Calculated properties

According to optB88-vdW//rev-vdW-DF2, SiH3(ads) on Si-terminated t-WSi2(112) (O precoverage = 12.9 nm⁻²) (simulation cell of 1.24 nm² in the surface plane) (remark: the same calculation in rev-vdW-DF2 missed its lab check on clean surfaces; the surface itself rearranges; an adsorbed state may be short-lived; may include a further rebuilding of the surface) has a ΔE_ads relative to the clean surface (positive = weaker adsorption) of 0.50 eV.

According to HSE06, Pca2₁ Hf0.5Zr0.5O2 with Sc on 6.25% and P on 6.25% of the cation sites (zero stress, single Hf14Zr14Sc2P2O64 SQS, single domain, axis 1 ∥ long axis, axis 3 ∥ P (fluorite reference)) (remark: not checked against measurements; uncertain, as one strain is very soft; linear only in small strains) has a piezoelectric modulus d31 of -2.3 pm/V, a piezoelectric modulus d32 of -3.8 pm/V, a piezoelectric modulus d15 of 29.5 pm/V and a piezoelectric modulus d24 of 18.4 pm/V.